First-principles data

PET-MAD-S 1.6 (machine-learned potential) predicts that orthorhombic Mg2NaCsSbAs in Imm2, orthorhombic has a transverse wave speed c_T in a polycrystalline solid of 1.863 km/s and a Debye temperature from elastic constants of 195.1 K.
DFT (PBEsol) predicts that orthorhombic Ga3PtPd2Zr3Li3 in Imm2, orthorhombic has a transverse wave speed c_T in a polycrystalline solid of 2.836 km/s and a Debye temperature from elastic constants of 378.8 K.
DFT (PBEsol) predicts that orthorhombic Mo2W in Fmmm, orthorhombic has a transverse wave speed c_T in a polycrystalline solid of 3.202 km/s and a Debye temperature from elastic constants of 427.0 K.
SevenNet-l3i5 (machine-learned potential) gives orthorhombic Sc3La2P4As in Imm2, orthorhombic a transverse wave speed c_T in a polycrystalline solid of 2.690 km/s and a Debye temperature from elastic constants of 317.4 K.
PET-OMat-S (machine-learned potential) gives orthorhombic Au8Pd2CaSr in Imm2, orthorhombic a transverse wave speed c_T in a polycrystalline solid of 1.593 km/s and a Debye temperature from elastic constants of 193.6 K.
PET-OMat-S (machine-learned potential) predicts that rhombohedral TiZrNi2O6 in R3, rhombohedral has a transverse wave speed c_T in a polycrystalline solid of 3.793 km/s and a Debye temperature from elastic constants of 566.8 K.
PBE0 gives rhombohedral Zr3Si3N8 in R-3m, rhombohedral a transverse wave speed c_T in a polycrystalline solid of 4.164 km/s and a Debye temperature from elastic constants of 629.5 K.
PET-MAD-S 1.6 (machine-learned potential) gives monoclinic PdKRbBrCl3 in Pm, monoclinic a transverse wave speed c_T in a polycrystalline solid of 1.658 km/s and a Debye temperature from elastic constants of 172.8 K.
DFT (PBEsol) predicts that Bi2TeO6 in Ccce has a transverse wave speed c_T in a polycrystalline solid of 2.064 km/s and a Debye temperature from elastic constants of 285.3 K.
PET-MAD-S 1.6 (machine-learned potential) predicts that monoclinic La4Te2Se2H3F in Cm, monoclinic has a transverse wave speed c_T in a polycrystalline solid of 2.467 km/s and a Debye temperature from elastic constants of 291.2 K.
MACE-MPA-0 (machine-learned potential) predicts that monoclinic Sn2Au3AgPd6 in Cm, monoclinic has a transverse wave speed c_T in a polycrystalline solid of 1.692 km/s and a Debye temperature from elastic constants of 220.6 K.
PET-OMat-S (machine-learned potential) predicts that tetragonal PdNi3Pt4Si4 in I-42m, tetragonal has a transverse wave speed c_T in a polycrystalline solid of 2.071 km/s and a Debye temperature from elastic constants of 293.1 K.
DFT (PBEsol) gives monoclinic Ni6ZrHf2Sc3 in C2/m, monoclinic a transverse wave speed c_T in a polycrystalline solid of 2.352 km/s and a Debye temperature from elastic constants of 316.1 K.
DFT (PBEsol) predicts that monoclinic SnZnSSe in Cm, monoclinic has a transverse wave speed c_T in a polycrystalline solid of 1.068 km/s and a Debye temperature from elastic constants of 120.2 K.
PET-MAD-S 1.6 (machine-learned potential) predicts that monoclinic AlTaZrC in Cm, monoclinic has a transverse wave speed c_T in a polycrystalline solid of 3.320 km/s and a Debye temperature from elastic constants of 437.8 K.
DFT (PBEsol) predicts that Ti3Ga2 in R-3m has a transverse wave speed c_T in a polycrystalline solid of 2.885 km/s and a Debye temperature from elastic constants of 385.2 K.